Computed values

[DFT-r2SCAN] Ta→Ir substitution (Ta in place of Ir) at the Σ3 (112)[1-10] symmetric tilt GB in CsCl-structure IrAl, Ir substitutional site, 1.4 Å off the boundary plane, 1 solute/0.88 nm² (remark: not checked against measurements): energy of the segregated solute minus that of the solute on a substitutional site in bulk IrAl = -0.56 eV